formula & system & method & remark & result \\
\hline
a shorted capacitor of polar (Pca21) HfO2 (001) between V(110) electrodes & 8 cation planes thick, bcc V strained to fit the film, abrupt single-domain model, polarization counted from cubic fluorite & LDA on r²SCAN+rVV10 geometries & not checked against measurements & Ez in the film (+z along the out-of-plane polarization) -1.5 MV/cm \\
a shorted capacitor of polar (Pca21) Hf0.5Zr0.5O2 (111) between Ru(0001) electrodes & 6 cation planes thick, ordered alloy, hcp Ru strained to fit the film, abrupt single-domain model, polarization counted from cubic fluorite, with 1/2 F added for each outermost cation at its top interface, polarized away from the top interface & TASK on r²SCAN+rVV10 geometries & not checked against measurements & Ez in the film (+z along the out-of-plane polarization) 2.7 MV/cm \\
polar orthorhombic HfO2(001) thin film (space group Pca2_1) with cobalt-terminated CoSi2(001) top and bottom electrodes shorted together & single-domain film of 8 cation layers, abrupt interfaces, fluorite CoSi2 coherently strained to the film, cubic fluorite as the polarization reference & RPBE on r²SCAN+rVV10 geometries & not checked against measurements; the electrode is strained by up to 5.6% & Ez in the film (+z along the out-of-plane polarization) 6.6 MV/cm \\
short-circuited Pt(001)/PbTiO3(001)/Pt(001) capacitor with a tetragonal P4mm film & 17 cation planes thick, ending in PbO, fcc Pt strained to fit the film, abrupt single-domain model, with Sr in place of all the outermost cations at its top interface, polarized toward the top interface & LDA on r²SCAN+rVV10 geometries & not checked against measurements; carriers spilled into the film in r2SCAN+rVV10, so barriers and fields reflect a pinned band edge, not the interface & Ez in the film (+z along the out-of-plane polarization) -3.8 MV/cm \\
metal–ferroelectric–metal stack (P4mm PbTiO3 (001) film, RuAl (001) electrodes with Ru termination, short-circuited) & 17 cation-containing layers, TiO2 facing the electrodes, RuAl of CsCl type strained into registry with the film, atomically abrupt, monodomain & RPBE on r²SCAN+rVV10 geometries & not checked against measurements; the electrode is strained by up to 8.0%; carriers spilled into the film in r2SCAN+rVV10, so barriers and fields reflect a pinned band edge, not the interface & Ez in the film (+z along the out-of-plane polarization) -2.5 MV/cm \\
capacitor at V = 0 (film: wurtzite AlN (0001), both electrodes: NbN (111) with Nb termination) & 8 cation layers, mismatch taken up by straining the rock-salt NbN, abrupt interfaces, no domain walls & TASK on r²SCAN+rVV10 geometries & not checked against measurements; an electrode reconstructed & Ez in the film (+z along the out-of-plane polarization) -3.1 MV/cm \\
capacitor at V = 0 (film: wurtzite Al0.75Sc0.25N (0001), both electrodes: TaC (111) with C termination) & 8 cation layers thick, ordered alloy with minority cations in zigzag chains, rock-salt TaC strained to match the film, abrupt interfaces, single domain & r²SCAN+rVV10 & not checked against measurements & Ez in the film (+z along the out-of-plane polarization) 4.3 MV/cm \\
short-circuited Pt(001)/BaTiO3(001)/Pt(001) capacitor with a tetragonal P4mm film & 21 cation planes thick, ending in BaO, fcc Pt strained to fit the film, abrupt single-domain model & TASK on r²SCAN+rVV10 geometries & not checked against measurements & Ez in the film (+z along the out-of-plane polarization) 1.3 MV/cm \\
slab of hexagonal wurtzite Al0.86Sc0.14N(0001) in contact on both sides with the (0001) surface of short-circuited ruthenium electrodes & abrupt-interface single-domain model, film of 8 cation layers, zigzag-chain ordering of the minority cation, hcp Ru coherently strained to the film & LDA on r²SCAN+rVV10 geometries & not checked against measurements & Ez in the film (+z along the out-of-plane polarization) 1.7 MV/cm \\
short-circuited Cr(001)/BaTiO3(001)/Cr(001) capacitor with a tetragonal P4mm film & 16 cation planes thick, ending in TiO2 below and BaO above, bcc Cr strained to fit the film, single domain, polarized away from the top interface & RPBE on r²SCAN+rVV10 geometries & not checked against measurements; an interface reacted; carriers spilled into the film in r2SCAN+rVV10, so barriers and fields reflect a pinned band edge, not the interface & Ez in the film (+z along the out-of-plane polarization) 1.4 MV/cm \\
zero-bias junction of FE Hf0.5Zr0.5O2(001) (Pca2_1) with Ti-terminated TiN(111) on both sides & ordered alloy, 6 cation layers thick, TiN (NaCl structure) strained to the film's in-plane lattice, single-domain state, abrupt interfaces, polarization zero at cubic fluorite & TASK on r²SCAN+rVV10 geometries & not checked against measurements; the film is so thin that its interfaces distort its middle; the film became distorted at an interface & Ez in the film (+z along the out-of-plane polarization) -3.4 MV/cm \\
tetragonal KNbO3(001) film (space group P4mm) between two short-circuited SrO-terminated SrNbO3(001) electrodes & 17 cation planes with NbO2 outermost, SrNbO3 (Pm-3m perovskite) strained to the film's in-plane cell, sharp-interface monodomain model & LDA on r²SCAN+rVV10 geometries & not checked against measurements; sensitive to the k-mesh; carriers spilled into the film in r2SCAN+rVV10, so barriers and fields reflect a pinned band edge, not the interface; rough, as the potential in the film isn't linear & Ez in the film (+z along the out-of-plane polarization) 0.3 MV/cm \\
a shorted capacitor of polar (Pca21) ZrO2 (001) between Ta-ended TaC(111) electrodes & 8 cation planes thick, rock-salt TaC strained to fit the film, abrupt single-domain model, polarization counted from cubic fluorite & PBEsol on r²SCAN+rVV10 geometries & not checked against measurements & Ez in the film (+z along the out-of-plane polarization) 3.0 MV/cm \\
slab of hexagonal wurtzite AlN(0001) in contact on both sides with the (0001) surface of short-circuited rhenium electrodes & 8 cation planes thick, hcp Re strained to fit the film, abrupt single-domain model & r²SCAN+rVV10 & not checked against measurements & Ez in the film (+z along the out-of-plane polarization) 1.4 MV/cm \\
capacitor at V = 0 (film: wurtzite GaN (0001), both electrodes: IrO2 (101) with O termination) & monodomain film of 8 cation layers, rutile IrO2 electrodes strained to the film lattice & LDA on r²SCAN+rVV10 geometries & not checked against measurements; the electrode is strained by up to 5.6%; an interface reacted & Ez in the film (+z along the out-of-plane polarization) 3.3 MV/cm \\
zero-bias junction of FE ZrO2(001) (Pca2_1) with V-terminated VN(111) on both sides & monodomain film of 8 cation layers, rocksalt VN electrodes strained to the film lattice, sharp interfaces, P relative to cubic fluorite & PBEsol on r²SCAN+rVV10 geometries & not checked against measurements; the electrode is strained by up to 5.0% & Ez in the film (+z along the out-of-plane polarization) 1.1 MV/cm \\
a shorted capacitor of wurtzite Al0.67Sc0.33N (0001) between Pt(111) electrodes & 6 cation planes thick, ordered alloy with zigzag chains of the rarer cation, fcc Pt strained to fit the film, abrupt single-domain model & RPBE on r²SCAN+rVV10 geometries & not checked against measurements; the film is so thin that its interfaces distort its middle & Ez in the film (+z along the out-of-plane polarization) 1.6 MV/cm \\
short-circuited Ni(110)/wurtzite AlN(0001)/Ni(110) capacitor & monodomain ferroelectric 8 cation layers thick, fcc Ni constrained to its in-plane lattice, abrupt interfaces & PBEsol on r²SCAN+rVV10 geometries & not checked against measurements & Ez in the film (+z along the out-of-plane polarization) -3.0 MV/cm \\
capacitor at V = 0 (film: wurtzite Al0.67Sc0.33N (0001), both electrodes: TiN (111) with Ti termination) & 8 cation planes thick, ordered alloy with zigzag chains of the rarer cation, at -2% biaxial strain, rock-salt TiN strained to fit the film, abrupt single-domain model & TASK on r²SCAN+rVV10 geometries & not checked against measurements; the electrode is strained by up to 7.5% & Ez in the film (+z along the out-of-plane polarization) 7.2 MV/cm \\
short-circuited V(001)/KNbO3(001)/V(001) capacitor with a tetragonal P4mm film & tFE = 17 cation layers, NbO2-terminated, BCC V strained to the ferroelectric's lattice, sharp interfaces, single domain & RPBE on r²SCAN+rVV10 geometries & not checked against measurements; the electrode is strained by up to 5.8%; sensitive to spin; carriers spilled into the film in r2SCAN+rVV10, so barriers and fields reflect a pinned band edge, not the interface & Ez in the film (+z along the out-of-plane polarization) -2.2 MV/cm \\
a shorted capacitor of polar (Pca21) Hf0.5Zr0.5O2 (111) between Ir(111) electrodes & 6 cation planes thick, ordered alloy, fcc Ir strained to fit the film, abrupt single-domain model, polarization counted from cubic fluorite & PBEsol on r²SCAN+rVV10 geometries & not checked against measurements & Ez in the film (+z along the out-of-plane polarization) 0.9 MV/cm \\
capacitor at V = 0 (film: wurtzite AlN (0001), both electrodes: TaC (111) with Ta termination) & 8 cation layers, mismatch taken up by straining the rock-salt TaC, abrupt interfaces, no domain walls & TASK on r²SCAN+rVV10 geometries & not checked against measurements & Ez in the film (+z along the out-of-plane polarization) -5.4 MV/cm \\
short-circuited Ag(001)/KNbO3(001)/Ag(001) capacitor with a tetragonal P4mm film & 16 cation planes thick, ending in NbO2 below and KO above, fcc Ag strained to fit the film, abrupt single-domain model, polarized toward the top interface & r²SCAN+rVV10 & not checked against measurements; sensitive to the k-mesh; carriers spilled into the film in r2SCAN+rVV10, so barriers and fields reflect a pinned band edge, not the interface & Ez in the film (+z along the out-of-plane polarization) 4.1 MV/cm \\
polar orthorhombic ZrO2(001) thin film (space group Pca2_1) with cobalt-terminated CoSi2(001) top and bottom electrodes shorted together & single-domain film of 8 cation layers, abrupt interfaces, fluorite CoSi2 coherently strained to the film, cubic fluorite as the polarization reference & PBEsol in Quantum ESPRESSO on r²SCAN+rVV10 geometries & not checked against measurements & Ez in the film (+z along the out-of-plane polarization) 5.8 MV/cm \\
tetragonal PbTiO3(001) film (space group P4mm) between two short-circuited SrO-terminated SrRuO3(001) electrodes & 17 cation layers, TiO2-terminated, -1% biaxial strain, cubic perovskite SrRuO3 strained to match the film, abrupt interfaces, single domain & TASK on r²SCAN+rVV10 geometries & not checked against measurements; sensitive to spin; carriers spilled into the film in r2SCAN+rVV10, so barriers and fields reflect a pinned band edge, not the interface & Ez in the film (+z along the out-of-plane polarization) -6.2 MV/cm \\
short-circuited Al(111)/wurtzite Al0.67Sc0.33N(0001)/Al(111) capacitor & 8 cation planes thick, ordered alloy with zigzag chains of the rarer cation, fcc Al strained to fit the film, abrupt single-domain model, with 1/3 N added for each outermost cation at its top interface, polarized toward the top interface & PBEsol on r²SCAN+rVV10 geometries & not checked against measurements; an electrode reconstructed & Ez in the film (+z along the out-of-plane polarization) 0.0 MV/cm \\
capacitor at V = 0 (film: wurtzite Ga0.67Sc0.33N (0001), both electrodes: NbN (111) with N termination) & 8 cation layers thick, ordered alloy with minority cations in zigzag chains, rock-salt NbN strained to match the film, abrupt interfaces, single domain & PBEsol on r²SCAN+rVV10 geometries & not checked against measurements; the electrode is strained by up to 6.2%; an electrode reconstructed & Ez in the film (+z along the out-of-plane polarization) -2.8 MV/cm \\
ferroelectric Pca2_1 Hf0.5Zr0.5O2(001) film sandwiched between Mo(110) electrodes under short-circuit conditions & 8 cation planes thick, ordered alloy, bcc Mo strained to fit the film, abrupt single-domain model, polarization counted from cubic fluorite, with Ta in place of all the outermost cations and 1/2 O added for each outermost cation at its top interface, polarized toward the top interface & r²SCAN+rVV10 & not checked against measurements & Ez in the film (+z along the out-of-plane polarization) -2.3 MV/cm \\
zero-bias junction of FE ZrO2(001) (Pca2_1) with Mo-terminated MoN(0001) on both sides & 8 cation layers thick, NiAs-type MoN strained to match the film, abrupt interfaces, single domain, polarization referenced to cubic fluorite & r²SCAN+rVV10 & not checked against measurements; the electrode is strained by up to 7.6% & Ez in the film (+z along the out-of-plane polarization) 4.0 MV/cm \\
capacitor at V = 0 (film: wurtzite Al0.67Sc0.33N (0001), both electrodes: TaN (111) with N termination) & 8 cation layers thick, ordered alloy with minority cations in zigzag chains, rock-salt TaN strained to match the film, abrupt interfaces, single domain & LDA on r²SCAN+rVV10 geometries & not checked against measurements; the electrode is strained by up to 5.4%; an electrode reconstructed & Ez in the film (+z along the out-of-plane polarization) -0.4 MV/cm \\
zero-bias junction of FE Hf0.5Zr0.5O2(001) (Pca2_1) with Nb-terminated NbN(111) on both sides & ordered alloy, 8 cation layers thick, NbN (NaCl structure) strained to the film's in-plane lattice, single-domain state, abrupt interfaces, polarization zero at cubic fluorite & r²SCAN+rVV10 & not checked against measurements; an electrode reconstructed & Ez in the film (+z along the out-of-plane polarization) -3.7 MV/cm \\
a shorted capacitor of monoclinic (P21/c) ZrO2 (001) between Ru(0001) electrodes & 8 cation planes thick, clamped to the polar phase's lattice, twofold axis a along the polar phase's long axis, hcp Ru strained to fit the film, abrupt single-domain model & LDA on r²SCAN+rVV10 geometries & not checked against measurements; the electrode is strained by up to 5.5% & abs(Ez) in the film 0.0 MV/cm \\